compound & case & functional & mean bond length from Al to the ligand's sulfuryl O [Å] & mean Al–O(aqua) distance [Å] & number of solute–H···OH₂ hydrogen bonds to the outer waters & no. of H-bonds accepted from outer H₂O \\
\hline
aqueous [Al(CH3O3S)(H2O)5]²⁺ & octahedral, singlet, ligand bound by 1 sulfuryl O; ligand, in any protonation state: methanesulfonate & B3LYP-D4/C-PCM with 12 explicit outer waters & 1.893 & 1.911 & 9 & 2 \\